trigonal ErAcNpO6 (space group P-31c, no. 163)
functional: r2SCAN shifted to the HSE06 gap
ordinary-ray index of refraction at a wavelength of 589 nm: 2.05
c-axis refractive index at 589 nm: 1.93

tetragonal V8Fe (space group I4/mmm, no. 139)
functional: DFT (r2SCAN)
interband imaginary permittivity ε″ at 0.5 eV: 80
interband imaginary permittivity ε″ at 0.75 eV: 49
interband imaginary permittivity ε″ at 1 eV: 39
interband imaginary permittivity ε″ at 1.25 eV: 33
interband imaginary permittivity ε″ at 1.5 eV: 28
interband imaginary permittivity ε″ at 2 eV: 26